{"compound": "hexagonal CaCo2Zn3 intermetallic", "space_group": "P6/mmm, #191", "system": "double counting: fixed, bands: r2scan, kelvin: 600", "method": "r2SCAN+DMFT at 600 K with a fixed double counting, paramagnetic", "paramagnet's gap by DMFT [eV]": 0.0, "paramagnet's largest lasting local moment along one axis by DMFT [μB]": 0.40, "largest instantaneous local moment along one axis by DMFT [μB]": 1.32}
{"compound": "Ag3NiNbO5", "space_group": "P-1", "method": "r2SCAN+U", "remark": "the magnetic order is undecided", "net magnetic moment [μB/atom]": 0.20}
{"compound": "orthorhombic YFeScCrN4", "space_group": "Cmmm, #65", "method": "r2SCAN", "density [g/cm³]": 5.74, "energy above competing phases [meV/atom]": 45, "cohesive energy [eV/atom]": 5.68, "states at Fermi level [per eV per atom]": 0.02}
{"compound": "orthorhombic V4CP2", "space_group": "Pbam, #55", "method": "r2SCAN", "density [g/cm³]": 5.46, "cohesive energy [eV/atom]": 5.54, "states at Fermi level [per eV per atom]": 0.532}
{"compound": "Sc2TiCoPd8", "space_group": "P4/mmm", "method": "r2SCAN", "formation energy [eV/atom]": -0.74}
{"compound": "monoclinic dimolybdenum pentasulfide", "space_group": "C2, #5", "method": "r2SCAN+rVV10", "net magnetic moment [μB/atom]": 0.00}
{"compound": "monoclinic Co2NbTe6 (cobalt niobium telluride)", "space_group": "C2/m, #12", "method": "r2SCAN+rVV10", "density [g/cm³]": 7.20, "energy above competing phases [meV/atom]": 46, "cohesive energy [eV/atom]": 3.80, "states at Fermi level [per eV per atom]": 0.26}
{"compound": "LaNbO3", "space_group": "Pnma", "method": "r2SCAN", "density [g/cm³]": 6.89, "cohesive energy [eV/atom]": 6.84}
{"compound": "Ni2MnFeH2Te2O12", "space_group": "P21", "method": "r2SCAN+U", "largest altermagnetic splitting [eV]": 0.23, "mean altermagnetic splitting [eV]": 0.034, "lead of the best altermagnetic order over the best other [meV per magnetic atom]": 1.8}
{"compound": "cubic CaIrAs (calcium iridium arsenide)", "space_group": "P2_13, #198", "method": "r2SCAN+rVV10", "shear modulus [GPa]": 20, "Young's modulus [GPa]": 55}
{"compound": "hexagonal YGa3O6 (yttrium gallium oxide)", "space_group": "P6_3/mmc, #194", "method": "r2SCAN", "volume [Å³/atom]": 10.1}
{"compound": "tetragonal iron monotelluride", "space_group": "I-4m2, #119", "method": "r2SCAN", "remark": "the magnetic order is undecided", "largest atomic moment [μB]": 3.27, "magnetisation [T]": 0.00, "experimental value": "FeTe (P4/nmm): ordered moment 2.3 μB (for Fe, approximate)"}
{"compound": "V3(PO4)2", "space_group": "Cmce", "method": "r2SCAN+U", "formation energy [eV/atom]": -2.45}
{"compound": "cubic Sc3Ti12MnC16 (scandium titanium manganese carbide)", "space_group": "Im-3m, #229", "method": "r2SCAN", "formation energy [eV/atom]": -0.76}
{"compound": "MgIn2Sn2Sb2", "space_group": "R-3m", "method": "r2SCAN", "formation energy [eV/atom]": -0.14}
{"compound": "rhombohedral BeSiO3", "space_group": "R-3c, #167", "method": "r2SCAN", "density [g/cm³]": 3.88, "energy above competing phases [meV/atom]": 268, "cohesive energy [eV/atom]": 6.14}
{"compound": "Ti2Se5", "space_group": "R-3m", "method": "r2SCAN+rVV10", "volume [Å³/atom]": 22.0}
{"compound": "tetragonal InHf2TaO8 (indium hafnium tantalum oxide)", "space_group": "I-42m, #121", "method": "r2SCAN", "volume [Å³/atom]": 11.3}
{"compound": "monoclinic Fe2Ga3Al5 intermetallic", "space_group": "Cm, #8", "method": "r2SCAN", "formation energy [eV/atom]": -0.11}
{"compound": "monoclinic SbSe2", "space_group": "C2/m, #12", "method": "the learned potential PET-MAD, at its own relaxed structure and not DFT's", "volume in a learned potential, at its own relaxed structure [Å³ per atom]": 29.90, "formation energy in a learned potential, at its own relaxed structures [eV per atom]": -0.234, "energy above rivals in a learned potential, at its own relaxed structures [meV per atom]": 2}
{"compound": "monoclinic Ru3S5F2", "space_group": "P2_1, #4", "method": "r2SCAN+rVV10", "calculated band gap [eV]": 0.12}
{"compound": "monoclinic BaMnRuH6 (barium manganese ruthenium hydride)", "space_group": "Cc, #9", "method": "r2SCAN", "density [g/cm³]": 4.83, "energy above competing phases [meV/atom]": -28, "cohesive energy [eV/atom]": 3.24}
{"compound": "monoclinic Ba2MgO3 (barium magnesium oxide)", "space_group": "C2/c, #15", "method": "HSE06", "calculated least direct gap [eV]": 5.08}
{"compound": "orthorhombic FeO(OH)·H2O", "space_group": "Cmc2_1, #36", "method": "r2SCAN+U+rVV10", "density [g/cm³]": 3.12, "energy above competing phases [meV/atom]": 111, "experimental value": "Fe(OH)3 (monoclinic): density 3.12 g/cm³ (298 K)"}